First-principles data

Ga1 S1 (P63mc), isolated sheet, 3 layers / PBEsol+D3 / electron affinity: 3.92 eV
ordered TiSi0.5Ge1.5(100) surface (C2), 4.3 Å film / DFT (r2SCAN) / electron work function: 4.50 eV